[PET-OMat-S (machine-learned potential)] Co6Al5Ga3 (Pm), Pm site ordering, fraction of unlike pairs = 58%: configurational energy relative to the ordered Pm structure containing 75% unlike pairs = 2.014 meV atom⁻¹
[optPBE-vdW] Hf2CoNiSi2Ge2 (P1), P1 order with 50% unlike pairs (remark: doubtful: it includes the strain energy of another functional's geometry): configurational energy relative to the ordered Pm structure containing 75% unlike pairs = 2.119 meV atom⁻¹